Computed values

CaRhIrP2 in C2/m by r2SCAN meta-GGA => ⟨V_Bader⟩(Ca) 13.6 Å^3, ⟨V_Bader⟩(Rh) 19.0 Å^3, ⟨V_Bader⟩(Ir) 19.2 Å^3, ⟨V_Bader⟩(P) 18.4 Å^3